Simulation summary

Q: What does transition-state theory on optB88-vdW//r²SCAN+rVV10 give for the reaction MoOCl3* + H2 → MoHCl3(OH)* on methyl-modified amorphous SiO2 (SiOCH surrogate, 2.8 Si-CH3 and 1.4 OH groups/nm²) with O-H* converted to O-MoOCl3* by MoOCl4 through HCl elimination (supercell area 1.45 nm², p_gas = 10 Pa) (remark: not checked against measurements; one patch of a glass that a learned potential made; the product can fall back, so it assumes a further step that takes 1 s; the reference surface relaxed to a lower form; the slab may have a lower form; with estimated vibrations)?
A: The base-10 logarithm of the per-site net rate in s⁻¹ at 150 °C, assuming no competing reactions is -22.1, the base-10 logarithm of the per-site net rate in s⁻¹ at 250 °C, assuming no competing reactions is -19.8, the base-10 logarithm of the per-site net rate in s⁻¹ at 350 °C, assuming no competing reactions is -18.5 and the base-10 logarithm of the per-site net rate in s⁻¹ at 450 °C, assuming no competing reactions is -17.6.